Simulation summary

Calculations on XeF2 on an amorphous SiO2 surface with an Si-CH3 density of 4.1 nm⁻² (non-dissociative adsorption, θ = 0.69 nm⁻²) with r2SCAN+rVV10 (remark: one small patch, and a learned potential made the glass; at best metastable, as a reacted form is lower in r2SCAN+rVV10) yield a shortest nonbonded Xe···O distance between adsorbate Xe and surface O of 3.19 angstrom and a maximum adsorption-induced Xe–F bond length change of 0.016 angstrom.